DFT results

| crystal | system | functional | remark | result |
|---|---|---|---|---|
| ZnSe (space group F-43m) doped with 6.9×10²⁰ cm⁻³ N occupying 3.12% of the Se sublattice | periodic array of neutral dopants, at the undoped r2SCAN lattice, no spin-orbit coupling | LAK on r2SCAN geometries | not checked against measurements | hole Fermi energy measured down from the top of the valence band 0.129 eV; energy difference between the conduction band edge and the Fermi level (E_c − E_F) 2.279 eV |
| pre-reactive complex of (CH3)3CNH2 and Co(acac)2 on the gas-phase protolysis path eliminating acacH to give Co((CH3)3CNH)(acac) | quartet; Hacac: acetylacetone (enol), acac: acetylacetonate | PBE0-D3(BJ)//ωB97X-D3(BJ) | not checked against measurements | enthalpy relative to the separated reactants at 298 K -52.0 kJ mol⁻¹ |